At the DFT-r2SCAN level, CsMoO3(IO3) [Pna21] shows a single-crystal elastic constant C44 of 21.8 GPa, a single-crystal elastic constant C55 of 18.2 GPa and a single-crystal elastic constant C66 of 13.2 GPa. According to DFT-r2SCAN, ditantalum pentoxide (Ta₂O₅) [Cm, monoclinic] has a single-crystal elastic constant C11 of 298 GPa, a single-crystal elastic constant C12 of 106 GPa, a single-crystal elastic constant C13 of 82.2 GPa, a single-crystal elastic constant C22 of 257 GPa, a single-crystal elastic constant C23 of 66.5 GPa and a single-crystal elastic constant C33 of 291 GPa.